With r²SCAN ΔSCF, we obtain for an In atom (with a share of the trapped electrons; neighbours O at 2.13, 2.15, 2.19, 2.22 and 2.46 Å; nearest metal Ga at 2.62 Å; 3.14 Å from the defect) at interstitial H (charge -1; as a hydroxyl; nearest metals Ga at 2.4 Å, Zn at 2.5 Å, In at 2.5 Å, Zn at 3.0 Å and In at 3.0 Å) in reduced-density amorphous InGaZnO4 (ρ = 4.75 g cm⁻³) (remark: not checked against measurements; a learned potential made the glass; it may ionize in a larger cell; metals trap two of the electrons, and in HSE06 such forms are almost never as stable as charge +1; without the cell's charged background, about 0.2 eV higher per unit of positive charge) an indium 3d core-level binding energy minus its mean value in the film without defects of -0.78 eV.